Mg6Rh2Pt in P42/mnm, no. 136 by r²SCAN => DOS at the Fermi level 0.44 per eV per atom
FeAsO4 in P3121 by r2SCAN+U => hole effective mass in the ab plane 4.3 m_0
MgMnVS4 in Imm2 by r²SCAN => theoretical energy gap 0.00 eV
Ba3Au4Si4 in C2/m, no. 12 by r²SCAN => real relative permittivity (n² − k²) at 633 nm -3.7, Im(ε) at 633 nm 12
Co3Ge in Fm-3m, no. 225 by r²SCAN => λ at the reflectance dip 460 nm, reflectance at the dip 40 %
Y3Zn2Si4 in C2/m by r²SCAN => bulk elastic modulus 97 GPa
ZnAl4S7 in Pmn21, no. 31 by HSE => theoretical energy gap 4.19 eV
HfTa5 in Cmmm, no. 65 by r²SCAN => hyperbolic bandwidth 0.00 eV, mean interband ε″ (800–2500 nm) 32
RbKHfO3 in C2/c, no. 15 by HSE => theoretical energy gap 4.87 eV
PrYCu2O2S2 in P4mm, no. 99 by r²SCAN (remark: 4f levels left out) => energy above hull (E_hull) 27 meV/atom, mass density 5.92 g/cm³
Ru2O5 in C2/m by r²SCAN => closest Ru–O contact distance 1.84 Å
RbKMgCl4 in I4mm, no. 107 by r2SCAN+rVV10 => magnitude of the K quadrupole coupling constant 0.702 MHz, highest ν_NQR(K) 0.351 MHz, Mg-site V_zz -0.36 ×10²¹ V/m², EFG asymmetry parameter η at the Mg site 0.00, magnitude of the Mg quadrupole coupling constant 1.73 MHz, highest ν_NQR(Mg) 0.519 MHz
Ba4YMn3O12 in R-3m by r2SCAN+U => number of 5p electrons per barium atom in filled states 5.9, mean energy of the filled barium 5p states measured from the Fermi level -10.59 eV, number of 4d electrons per yttrium atom in filled states 1.4, mean energy of the filled yttrium 4d states measured from the Fermi level -2.56 eV, number of 3d electrons per manganese atom in filled states 4.8, mean energy of the filled manganese 3d states measured from the Fermi level -3.50 eV
Fe12CoGe3 in Pm-3m, no. 221 by r²SCAN => reflectivity at 450 nm 55 %, reflectivity at 550 nm 57 %, reflectivity at 633 nm 56 %, reflectivity at 650 nm 55 %
ScNi7 in P-6m2, no. 187 by r²SCAN => net spin moment 0.43 μB per atom
SrAu2Al2 in I4/mmm, no. 139 by r²SCAN => reflectivity at 450 nm 65 %, reflectivity at 550 nm 74 %, reflectivity at 633 nm 75 %, reflectivity at 650 nm 77 %